DFT results

gas-phase reaction BiMe3 + NH3 → BiMe2(NH2) + CH4 / CCSD(T)//PBE0-D3(BJ) (remark: not checked against measurements) / reaction enthalpy at 298 K: -9.0 kJ/mol
the gas-phase reaction GeH3Et → GeH2 + C2H6 / ωB97M(2)//PBE0-D3(BJ) (remark: not checked against measurements) / reaction enthalpy at 298 K: 135.6 kJ/mol
the gas-phase reaction AlCpI2 → AlCpI + I / CCSD(T)//PBE0-D3(BJ) (remark: not checked against measurements) / reaction enthalpy at 298 K: 313.1 kJ/mol
the gas-phase reaction MoO2Br2 + Si(OOH)(OSiH3)3 → MoO(OOSi(OSiH3)3)(OH)Br2, second reactant: a molecular model of a hydroperoxide; surface modeled: silica / r2SCAN-D4//ωB97X-D3(BJ) (remark: not checked against measurements; the new group bends back onto the metal, which a surface may not allow) / reaction enthalpy at 298 K: -32.5 kJ/mol
gas-phase reaction Al(Me-amd)(CH3)2 → AlH(CH3)2 + CH3NC(CH3)NCH2, Me-amd: N,N'-dimethylacetamidinate / PBE0-D3(BJ) (remark: the same calculation in ωB97M-V missed its lab check) / reaction enthalpy at 298 K: 329.6 kJ/mol / reaction entropy at 298 K and 1 bar: 185 J/(mol K)
vapor-phase conversion of TiI4 and SiH2Cl2 into TiClI3 and SiH2ClI by exchange of ligands / CCSD(T)//ωB97X-D3(BJ) (remark: not checked against measurements) / reaction enthalpy at 298 K: 14.1 kJ/mol
gas-phase reaction Te(SiMe3)2 + NH3 → Te(SiMe3)(NH2) + SiHMe3 / CCSD(T)//PBE0-D3(BJ) (remark: not checked against measurements) / reaction enthalpy at 298 K: 135.7 kJ/mol
vapor-phase conversion of Ru(CO)4 into Ru(SiH2Cl)Cl(CO)4 via SiH2Cl2 oxidative addition / PW6B95-D3(BJ)//ωB97X-D3(BJ) (remark: the same calculation in ωB97M-V missed its lab check on transition metals' reaction enthalpies) / reaction enthalpy at 298 K: -83.0 kJ/mol
formation of Zr(SiH2F)F3 from ZrF4 and SiH2 via gas-phase insertion / PW6B95-D3(BJ)//ωB97X-D3(BJ) (remark: the same calculation in ωB97M-V missed its lab check on transition metals' reaction enthalpies) / reaction enthalpy at 298 K: -120.4 kJ/mol
gas-phase reaction AsH2Ph → AsH + C6H6 / ωB97M-V//PBE0-D3(BJ) (remark: not checked against measurements) / reaction enthalpy at 298 K: 120.0 kJ/mol / Gibbs energy of reaction at 298 K and 1 bar: 83 kJ/mol / Gibbs energy of reaction at 500 K and 1 bar: 57 kJ/mol / Gibbs energy of reaction at 700 K and 1 bar: 32 kJ/mol
gas-phase reaction Al(CH2CHCH2)(CH3)2 → Al(CH2CHCH2)(CH3) + CH3 / RPBE//PBE0-D3(BJ) (remark: not checked against measurements) / reaction enthalpy at 298 K: 285.8 kJ/mol
gas-phase ligand exchange Ni(acac)2 + AlCl3 → Ni(acac)Cl + Al(acac)Cl2, acac: acetylacetonate / PBE0-D3(BJ)//ωB97X-D3(BJ) (remark: not checked against measurements; a ground state's spin is unsure) / reaction enthalpy at 298 K: -108.9 kJ/mol
gas-phase reaction Al(N(CH3)2)2(hfac) → AlH(N(CH3)2)(hfac) + CH3NCH2, hfac: hexafluoroacetylacetonate / r2SCAN-D4//PBE0-D3(BJ) (remark: not checked against measurements) / reaction enthalpy at 298 K: 171.7 kJ/mol
the gas-phase reaction SiH3OCH(CH2N(CH3)2)(CH3) → SiH3OCH(CH2NCH3)(CH3) + CH3 / r2SCAN-D4//PBE0-D3(BJ) (remark: not checked against measurements) / reaction enthalpy at 298 K: 290.1 kJ/mol
the gas-phase reaction Ru(C2H5)Cp(CO)2 + cyclo[NHSiH2NHSiH2] → Ru(cyclo[NSiH2NHSiH2])Cp(CO)2 + C2H6, second reactant: a molecular model of a silazane ring of two Si; surface modeled: silicon nitride / PBE0-D3(BJ)//ωB97X-D3(BJ) (remark: not checked against measurements; a structure keeps a stray imaginary mode) / reaction enthalpy at 298 K: 0.4 kJ/mol
the gas-phase reaction Hf(nBu)Cl3 → HfHCl3 + C4H8, C4H8: 1-butene / PBE0-D3(BJ) (remark: not checked against measurements) / reaction enthalpy at 298 K: 142.4 kJ/mol / reaction entropy at 298 K and 1 bar: 161 J/(mol K)
gas-phase reaction Al(CH3CH(CH2)CH3)2Br → AlBr + CH3CH(CH3)CH2CH2CH(CH3)CH3 / RPBE//PBE0-D3(BJ) (remark: not checked against measurements) / reaction enthalpy at 298 K: 68.1 kJ/mol
gas-phase reaction MoO2Br2 → MoOBr2 + O / r2SCAN+rVV10//PBE0-D3(BJ) (remark: not checked against measurements) / reaction enthalpy at 298 K: 627.0 kJ/mol
gas-phase reaction SiCl2 → SiCl + Cl / CCSD(T)//PBE0-D3(BJ) / reaction enthalpy at 298 K: 425.9 kJ/mol
gas-phase reaction Al(dmap)I2 → Al(CH3N(CH2)CH2CH(CH3)O)I + HI, dmap: 1-dimethylamino-2-propoxide / r2SCAN+rVV10//PBE0-D3(BJ) (remark: not checked against measurements) / reaction enthalpy at 298 K: 277.5 kJ/mol
the gas-phase oxidative addition RhCl(PF3)2 + SiH2Cl2 → RhH(SiHCl2)Cl(PF3)2 / ωB97M-V//ωB97X-D3(BJ) (remark: this method missed its lab check on transition metals' reaction enthalpies) / reaction enthalpy at 298 K: -99.9 kJ/mol / Gibbs energy of reaction at 100 °C and 1 bar: -34.9 kJ/mol / Gibbs energy of reaction at 200 °C and 1 bar: -16.6 kJ/mol / Gibbs energy of reaction at 300 °C and 1 bar: 1.5 kJ/mol / Gibbs energy of reaction at 400 °C and 1 bar: 19.6 kJ/mol
gas-phase reaction CoHF → Co + HF / ωB97M-V//PBE0-D3(BJ) (remark: not checked against measurements) / reaction enthalpy at 298 K: 145.9 kJ/mol / Gibbs energy of reaction at 298 K and 1 bar: 113 kJ/mol / Gibbs energy of reaction at 500 K and 1 bar: 91 kJ/mol / Gibbs energy of reaction at 700 K and 1 bar: 69 kJ/mol
gas-phase reaction SbH2Me → SbH + CH4 / ωB97M(2)//PBE0-D3(BJ) (remark: not checked against measurements) / reaction enthalpy at 298 K: 63.0 kJ/mol
gas-phase formation of WOCl3I and HCl from WOCl4 and HI by protonolysis / r2SCAN-D4//ωB97X-D3(BJ) (remark: the same calculation in ωB97M-V missed its lab check on transition metals' reaction enthalpies) / reaction enthalpy at 298 K: 11.5 kJ/mol